First-principles data

tetragonal HfFeNiSi<sub>2</sub> (space group #119), uniaxial strain ∥ [001]: -1.6% | HSE06 | softest optical mode frequency at q = 0 (negative if unstable): 136.4 cm^-1